1. monoclinic HfO2 [P21/c, monoclinic], (V_O–V_O) defect complex, charge +1, spin 1/2, on the O site with 4 Hf at a mean 2.20 Å and the O site with 3 Hf at a mean 2.08 Å, about C1 symmetry, nucleus: Hf with 5 O at 2.02 to 2.16 Å, 4.06 Å from the atom with the most spin: DD-PBE0 on HSE06 geometries (remark: hardly checked against measurements for such a metal; the orbital term is left out, and may be large; the isotropic part lacks core polarization) isotropic component of the ¹⁷⁷Hf hyperfine tensor 44.2 MHz, ¹⁷⁷Hf anisotropic hyperfine parameter b (A∥ = a + 2b) 7.04 MHz